crystal  system  theory  remark  perpendicular electronic 2D polarizability α_2D/ε_0 (slope of potential step vs. external field) [angstrom]
AbA/CaC/AbA-stacked 3-layer MoSe2  notation starts at the bottom, capitals mark anions, subject to a perpendicular field D/ε0, positive when directed upward, structure kept fixed  r²SCAN+rVV10  not checked against measurements  16.74